First-principles data

MgRuPdIn (F-43m), -1.6% biaxial strain in the (111) plane by r²SCAN-L → volume 15.9 A^3/atom